Calculations on PdPtBe (space group P4/mmm, no. 123) with PBEsol, at 300 K with vibrations yield a PBEsol volume at 300 K including vibrational effects of 12.45 Å³ per atom.
Calculations on Zr5NiBi3 (space group P6_3/mcm, no. 193) with PBEsol, at 300 K with vibrations yield a PBEsol volume at 300 K including vibrational effects of 21.38 Å³ per atom.
Calculations on TaPdPt2 (space group P2_1/m, no. 11) with PBEsol, at 300 K with vibrations yield a PBEsol volume at 300 K including vibrational effects of 15.31 Å³ per atom.
Calculations on La2Hg2Cd12Zn3 (space group C2/m, no. 12) with PBEsol, at 300 K with vibrations yield a PBEsol volume at 300 K including vibrational effects of 21.34 Å³ per atom.